Simulation summary

When SrNi2Ag3 [P6/mmm] (+1% (0001) biaxial strain) is calculated with DFT (PBEsol), the strain along the (0001) plane normal is -0.793 %. In experiments on ZnS (F-43m), the band gap is 3.54 eV (sphalerite, 298 K). When zinc-blende ZnS [F-43m] is calculated with HSEsol, the calculated minimum direct band gap is 3.326 eV. When SnReSSe3 [P3m1] (-3% (0001) biaxial strain) is calculated with LAK, the calculated band gap Eg is 0.0 eV. When a two-dimensional (2D) nanosheet of SrSnO2 is calculated with DFT (PBEsol) (remark: doubtful), the E_vac − E_VBM is 4.4 eV. We ran DFT (PBEsol) on CdCO3 (cadmium(II) carbonate) [Pnma] and found that its CBM effective mass is 0.57 m₀. When WIrO4 [Cmmm] (uniaxial strain ε = -2.4% along [010]) is calculated with PW91, the volume is 11 Å³/atom. We ran r2SCAN+D3(BJ) on WSe3 (tungsten triselenide) [P-42_1m] and found that its calculated band gap Eg is 0.5 eV. When HfTaN2 [P-6m2] is calculated with WC (remark: doubtful: it includes the strain energy of another functional's geometry), the ΔEf is -1.7 eV per atom. When Cu4CoO3 [Ima2] is calculated with PBE+U, the lattice parameter a is 7.337 Å, the cell parameter along the b axis is 5.847 Å and the unit cell dimension c is 10.13 Å. When RuCoAl2 [P4/mmm] is calculated with LDA (VWN), the DOS near EF (about ±0.2 eV) is 0.597 states/eV per atom and the mean Fermi speed is 3.707 10⁵ m/s. We ran SevenNet-0 (machine-learned potential) on MnFePtNi9 [P4mm] and found that its ΔEf is 0.0 eV per atom. We ran DFT (PBE) on MgCu2ZnO4 [Pmmm] and found that its DOS near EF (about ±0.2 eV) is 0.370 states/eV per atom. We ran MACE-MPA-0+D3(BJ) (machine-learned potential) on As4S3Se3 [Cm] (-2.25% (100) biaxial strain, out-of-plane dimension fixed) and found that its total energy per atom referenced to zero strain is 5.904 meV atom⁻¹ and its average in-plane normal stress (+ tensile, − compressive) is -1.900 GPa. When Ga4Te2SeS [Pm] is calculated with MACE-MPA-0+D3(BJ) (machine-learned potential), the frequency of the lowest Γ-point optical mode (negative values denote imaginary frequencies) is 53.10 cm^-1. When Hg3Sb [Pmmm] (pressurized to 2 GPa) is calculated with DFT (PBEsol) (remark: doubtful: the cells may differ in a second way, such as a distortion that only some of them made, so their differences needn't come from the stated change), the lattice parameter a is 3.172 Å, the cell parameter along the b axis is 5.447 Å, the unit cell dimension c is 5.447 Å, the mean NN distance is 3.152 Å, the smallest first-neighbour distance of antimony is 3.152 Å and the distance from Sb to its farthest first-shell neighbor is 3.172 Å. When MgIn2N2F2 [F-43m] is calculated with DFT (PBE), the volume is 15 Å³/atom.